{"compound": "OsGa2", "space_group": "Fddd", "system": "(001) surface, 8.7 Å film", "method": "PBEsol", "workfunction [eV]": 4.65}
{"compound": "PtPdCuSn", "space_group": "I-4m2, no. 119", "system": "Ag_{Pt} center, 1/8 substitution", "method": "HSE06", "ΔE_sub [eV]": 1.39}
{"compound": "Y₄As₃Te", "space_group": "P6₃/mmc, no. 194", "system": "neutral V_{As} center (site 1 of 2), 48-site supercell, all Δμ = 0 relative to the elemental phases", "method": "LDA", "remark": "doubtful: it includes the strain energy of another functional's geometry", "E_f [eV]": 4.13}
{"compound": "CaPdPtGe₂", "space_group": "I-4m2, no. 119", "method": "PBEsol", "mean atomic volume [A^3/atom]": 18.5}
{"compound": "IrPtGe₄ (1 1 0) surface", "space_group": "I4₁/amd, no. 141", "system": "8.4 Å slab", "method": "HSE06", "remark": "doubtful: it includes the strain energy of another functional's geometry", "surface formation energy [J/m^2]": 1.12}
{"compound": "Ti₃Ru₈Al₅", "space_group": "I4mm, no. 107", "system": "neutral V_{Al} center (site 5 of 5), 32-site supercell, all Δμ = 0 relative to the elemental phases", "method": "r2SCAN+rVV10", "remark": "doubtful: it includes the strain energy of another functional's geometry", "E_f [eV]": 4.76}
{"compound": "thortveitite-type In₂Si₂O₇", "system": "Y_{In} center, 1/8 substitution", "method": "HSE06", "lattice parameter along the a axis [angstrom]": 6.665, "cell parameter along the b axis [angstrom]": 8.676, "cell parameter along the c axis [angstrom]": 4.714, "average of the 6 shortest interatomic distances from the doping site [angstrom]": 2.266, "volume change per atom [%]": 0.929}
{"compound": "LaGa6Al", "space_group": "P4/mmm", "system": "Tl substituting for Al, 1 in 4", "method": "r2SCAN+rVV10", "density of states within about 0.4 eV of the Fermi energy [states/eV per atom]": 0.320}
{"compound": "Mg2Zn3S2Te3", "space_group": "R3m", "method": "LDA", "remark": "doubtful: it includes the strain energy of another functional's geometry", "formation energy [eV atom⁻¹]": -0.67}
{"compound": "BaCoTaO5", "space_group": "C2/c", "method": "HSE06", "minimum interatomic distance [angstrom]": 1.863}
{"compound": "Ta₄RhCo", "space_group": "P4/mcc, no. 124", "system": "Al_{Co} center, 1/4 substitution", "method": "HSE06", "ΔE_sub [eV]": 0.17}
{"compound": "Ta2Nb2TiC5", "space_group": "R3m", "system": "V substituting for Nb (site 2 of 2), 1 in 8", "method": "HSE06", "density of states within about 0.4 eV of the Fermi energy [states/eV per atom]": 0.267}
{"compound": "Sn₃Te₄", "space_group": "R-3m, no. 166", "system": "As_{Sn} center (site 2 of 2), 1/12 substitution", "method": "BEEF-vdW", "remark": "doubtful: it includes the strain energy of another functional's geometry", "ΔE_sub [eV]": 0.63}
{"compound": "ordered Ge₁.₅Si₃.₅C", "space_group": "Cm, no. 8", "system": "S_{C} center (next to 2 Ge and 2 Si), 1/6 substitution", "method": "r2SCAN", "lattice parameter along the a axis [angstrom]": 12.08, "cell parameter along the b axis [angstrom]": 3.763, "cell parameter along the c axis [angstrom]": 10.21, "average of the 4 shortest interatomic distances from the doping site [angstrom]": 2.384, "volume change per atom [%]": 2.967}
{"compound": "SnGeSe2", "system": "As substituting for Se (next to 2 Ge and 1 Sn) in a sheet, 1 in 16", "method": "SG4", "calculated widest band gap in the vicinity of the Fermi level [eV]": 0.487, "calculated energy of the lowest unoccupied state relative to the highest occupied state [eV]": 0.000}
{"compound": "NaPoSe₂", "space_group": "I4₁/amd, no. 141", "method": "r2SCAN", "density of states within about 0.2 eV of the Fermi energy [states/eV per atom]": 0.211}
{"compound": "Fr₂VOF₅ (1 0 0) surface", "space_group": "I4mm, no. 107", "system": "9.5 Å slab", "method": "r2SCAN", "surface formation energy [J/m^2]": 0.15}
{"compound": "Rh3CoNi12", "space_group": "P4/mmm", "system": "Pt substituting for Ni (site 2 of 5), 8.33% Pt", "method": "r2SCAN", "lattice parameter along the a axis [angstrom]": 3.646, "cell parameter along the c axis [angstrom]": 14.04, "average of the 12 shortest interatomic distances from the doping site [angstrom]": 2.598, "volume change per atom [%]": 3.077}
{"compound": "LaCoGeN (1 0 0) surface", "space_group": "P4/nmm, no. 129", "system": "5.7 Å slab", "method": "r2SCAN+rVV10", "surface formation energy [J/m^2]": 1.79}
{"compound": "TaAu", "space_group": "P4/mmm, no. 123", "method": "HSE06", "remark": "doubtful: it includes the strain energy of another functional's geometry", "formation energy [eV atom⁻¹]": -0.02}
{"compound": "La₈Sn₅P", "space_group": "I-4, no. 82", "system": "neutral V_{La} center (9-fold site), 28-site supercell, all Δμ = 0 relative to the elemental phases", "method": "r2SCAN", "E_f [eV]": 2.46}
{"compound": "TaCo₂Ni (1 0 0) surface", "space_group": "I-4m2, no. 119", "system": "5.4 Å slab", "method": "r2SCAN", "density of states within about 0.2 eV of the Fermi energy [states/eV per atom]": 0.932, "spin polarization near EF [%]": -20.68, "largest single-site spin moment (m_max) [Bohr magnetons]": 1.950}
{"compound": "Sr₂Ca₂SbBiO (1 0 0) surface", "space_group": "I4mm, no. 107", "system": "4.8 Å slab", "method": "LDA", "CBM depth below vacuum [eV]": 1.77}
{"compound": "ordered Hf₀.₅Zr₀.₃₇₅Ti₀.₁₂₅", "space_group": "Pmn2₁, no. 31", "method": "SevenNet-l3i5 (machine-learned potential)", "lowest q = 0 optical phonon frequency ν_opt (minus sign if imaginary) [cm-1]": 40.46}
{"compound": "ordered Sn₀.₂₅Ge₀.₇₅", "space_group": "Pmm2, no. 25", "method": "r2SCAN", "lattice parameter along the a axis [angstrom]": 4.153, "cell parameter along the b axis [angstrom]": 6.854, "cell parameter along the c axis [angstrom]": 7.236, "crystallographic density Dx [g/cm^3]": 5.427, "mean nearest-neighbour (NN) spacing [angstrom]": 2.508, "minimum pair distance r_min (H atoms omitted) [angstrom]": 2.457}
{"compound": "Hf₂RhZn", "system": "(110)-oriented film, ~9 Å thick, outermost Rh replaced by Cu", "method": "HSEsol", "workfunction [eV]": 4.40}
{"compound": "La₄RhPd", "space_group": "P4/mcc, no. 124", "method": "HSEsol", "calculated energy band gap [eV]": 0.00}
{"compound": "Ru₄Cu₃Al₇", "space_group": "P4/mmm, no. 123", "system": "Ga_{Al} center (site 3 of 4), x_Ga = 14.3%", "method": "r2SCAN", "lattice parameter along the a axis [angstrom]": 3.052, "cell parameter along the c axis [angstrom]": 19.82, "average of the 14 shortest interatomic distances from the doping site [angstrom]": 2.752, "volume change per atom [%]": 0.232}
{"compound": "Hf₃RhPd₂Al₃", "system": "(10-10)-oriented film, around 12 Å in thickness, indices relative to the ordered structure's axes", "method": "PBEsol", "workfunction [eV]": 4.03}
{"compound": "Hf₂Zr₇ (10-10) surface", "space_group": "P-62m, no. 189", "system": "7.5 Å slab", "method": "r2SCAN", "mean nearest-neighbour (NN) spacing [angstrom]": 3.009, "height difference between the highest and lowest nuclei in the film [angstrom]": 5.044, "minimum interatomic distance [angstrom]": 2.977}
{"compound": "Pt₂AuAg₃ (0001) surface", "space_group": "P-3m1, no. 164", "system": "7.1 Å slab", "method": "vdW-DF-cx", "calculated energy band gap [eV]": 0.00}
{"compound": "Y₃CuAl₅", "system": "(10-10)-oriented film, roughly 12 angstroms thick, using the ordered phase's crystallographic axes, outermost yttrium atoms replaced by terbium", "method": "PBEsol", "density of states within about 0.2 eV of the Fermi energy [states/eV per atom]": 1.266, "spin polarization near EF [%]": -63.27, "largest single-site spin moment (m_max) [Bohr magnetons]": 5.804}